Computed values

adsorbate-free Mo (110) facet, surface Mo atom (bonded to 10 Mo, and to N and C of the adsorbate; level with the adsorbate-free surface's top heavy atom; one of 2 alike) beside intact adsorbed 1,3-dimethylimidazol-2-ylidene, coverage 0.89 per nm²; PBEsol ΔSCF on r²SCAN+rVV10 geometries (remark: its lab check passed, but had no case like this); Mo 3d5/2 core-level binding energy relative to EF (calibrated against one experimental peak) 227.95 eV; Mo 3d5/2 CLS relative to the substrate component 0.06 eV